crystal, space group, case, method, remark, result
Ti5Co (10-10), P63/mmc, 14.1 Å slab, WC, doubtful: it includes the strain energy of another functional's geometry, surface energy σ 2.1 J m-2
Ti2Fe, I4/mmm, -, EAM (force field), doubtful: it relaxed to a cell whose proportions differ from the given one's by over 8%, elastic stiffness coefficient c44 84.00 GPa; ν_H 0.357; aggregate compressional wave velocity V_P 5.732 km/s; S-wave velocity of the polycrystalline material 2.699 km/s; Debye temperature Θ_D from the average sound velocity 365.8 K